MgZrCo4 (space group F-43m), neutral Zr-on-Co antisite, 24-atom cell by PBEsol+DMFT -> largest screened d-shell local moment in the paramagnetic phase 0.451 Bohr magnetons, largest instantaneous d-shell magnetic moment 1.489 Bohr magnetons
orthorhombic ordered InSe$_{0.5}$S$_{0.5}$ (space group Pmn2$_1$) by rVV10 -> atomic volume 29.0 Å³/atom
hexagonal BaPd$_2$Al$_9$ (space group P6/mmm) by PBEsol -> density of states within about 0.4 eV of the Fermi energy 0.361 states/eV per atom
LaSi2TaO8 (space group I-4), neutral Si interstitial, 24-atom cell, from the pure elements by r²SCAN+rVV10 -> E$_f$ 4.06 eV
HgO (space group P3221), Cd substituting for Hg, 1 in 12 by r²SCAN -> computed largest energy gap near the Fermi level 1.375 eV, computed energy separation between the highest filled and lowest empty states 1.375 eV [measured: undoped HgO (montroydite, Pnma): band gap = 1.9 eV]
monoclinic CaIn$_3$Bi$_2$(100) surface (space group C2/c), d$_{slab}$ = 10.6 Å by HISS -> WF 4.23 eV
monoclinic MgCd$_4$S$_3$Te$_2$ (space group Cm) by r²SCAN -> computed electronic band gap 0.56 eV
orthorhombic LiZnCl$_3$ (space group Cmc2$_1$) by HSE06+D3(BJ) -> computed largest energy gap near the Fermi level 5.894 eV, computed energy separation between the highest filled and lowest empty states 5.894 eV